compound & symmetry & method & result \\
\hline
beta-bismuth orthotantalate & - & r2SCAN shifted to the HSE06 gap & n (λ = 589 nm, E at 21° to b) 2.32; refractive index at 589 nm at 9° to the c axis 2.37; refractive index at 589 nm in a direction 16° from the a axis 2.40 \\
HgCdAt4 & P-4m2 & r2SCAN shifted to the HSE06 gap + spin-orbit coupling & index of refraction at 589 nm for light polarized perpendicular to the c-axis 2.98; n$_c$(589 nm) 3.05 \\
Ba2Ca2Bi2S & I4/mmm & r2SCAN+rVV10 shifted to the HSE06 gap & index of refraction at 589 nm for light polarized perpendicular to the c-axis 3.99; n$_c$(589 nm) 3.83 \\
Cu(SeO$_2$)$_2$(AsF$_6$)$_2$ & #5 & r2SCAN shifted to the HSE06 gap & refractive index at 589 nm for light polarized along b 1.55; refractive index at 589 nm in a direction 51° from the a axis 1.59; refractive index at 589 nm at 13° to the c axis 1.62 \\
NaTlNiF$_6$ & #163 & r2SCAN+U shifted to the HSE06 gap & index of refraction at 589 nm for light polarized perpendicular to the c-axis 1.60; n$_c$(589 nm) 1.53 \\
C24H40N2O12 & P-1 & r2SCAN+rVV10 shifted to the HSE06 gap & n (λ = 589 nm, E at 34° to b) 1.57; refractive index at 589 nm at 40° to the c axis 1.69; refractive index at 589 nm in a direction 51° from the a axis 1.81 \\
Fe$_2$H$_2$Br$_7$ & #1 & r2SCAN+U+rVV10 shifted to the HSE06 gap & n (λ = 589 nm, E at 32° to b) 1.95; refractive index at 589 nm at 38° to the c axis 2.01; refractive index at 589 nm in a direction 31° from the a axis 2.25 \\
In4SnTe7 & Pmn21 & r2SCAN+rVV10 shifted to the HSE06 gap & index of refraction for a-polarized light (589 nm) 3.76; refractive index at 589 nm for light polarized along b 3.76; n$_c$(589 nm) 3.57 \\
C12H13NO3S & P21 & r2SCAN+rVV10 shifted to the HSE06 gap & refractive index at 589 nm in a direction 22° from the a axis 1.71; refractive index at 589 nm for light polarized along b 1.74; refractive index at 589 nm at 18° to the c axis 1.79 \\
Rb3Na3CdBr8 & R-3m & r2SCAN+rVV10 shifted to the HSE06 gap & index of refraction at 589 nm for light polarized perpendicular to the c-axis 1.71; n$_c$(589 nm) 1.72 \\
Eu$_2$SeBr$_2$ & #164 & r2SCAN+rVV10 shifted to the HSE06 gap & index of refraction at 589 nm for light polarized perpendicular to the c-axis 3.33; n$_c$(589 nm) 2.66 \\
BaSr$_3$Cu$_8$(BO$_3$)$_8$ & #16 & r2SCAN shifted to the HSE06 gap & index of refraction for a-polarized light (589 nm) 1.61; refractive index at 589 nm for light polarized along b 1.82; n$_c$(589 nm) 1.85 \\